Computed values

Crystal & Space group & Case & Functional & Remark & Energy of formation [eV] \\
\hline
Ca2PtAu & Amm2 & neutral Ca_Au defect, 24-atom simulation cell, with respect to the elemental phases & HSE06 & doubtful: it includes the strain energy of another functional's geometry & 2.56 \\
MoNi7 & Fm-3m & neutral v_Mo defect, 32-site supercell, μ_Ni at the Ni-rich limit & optPBE-vdW & doubtful: it includes the strain energy of another functional's geometry & 0.34 \\
NiSbO2 & C2221 & neutral Ni_Sb defect, 32-atom simulation cell, with respect to the elemental phases & HSE06 & doubtful: it includes the strain energy of another functional's geometry & 0.04 \\
Sr2GdRuO6 & P21/c & neutral Sr-on-Ru antisite, 40-atom cell, from the pure elements & SevenNet-l3i5 (machine-learned potential) & not the ground state & 1.27 \\
In7N2PAs4 & Imm2 & neutral P_In defect (site 1 of 7), 28-atom simulation cell, with respect to the elemental phases & LDA & doubtful: it includes the strain energy of another functional's geometry & 0.34 \\
KLiCu2Cl4 & I222 & neutral Cl vacancy, 32-atom cell, from the pure elements & PBEsol & - & 3.86 \\
Ga4Al3Sb7 & R3 & neutral v_Sb defect (next to 2 Al and 2 Ga), 28-atom simulation cell, with respect to the elemental phases & r²SCAN & - & 3.67 \\
W3Ag & Pm-3m & neutral v_W defect, 32-site supercell, μ_W at the W-rich limit & PBEsol & - & 2.47 \\